Compound & System & Method & Shortest bond length of O in the energetically favored domain [angstrom] & net Bader charge of O in the lower-energy domain [e] \\
\hline
scandium replacing aluminum paired with oxygen replacing nitrogen at the 180-degree domain wall on (10-10) in wurtzite AlN & IDB* (zigzag) domain wall, defect charge +1, positions (0.333, 0.667, 0) and (0.333, 0.667, 0.5) in units of the non-polar parent lattice vectors, 93 Å² of wall per defect & r2SCAN+rVV10 & 1.93 & -1.72 \\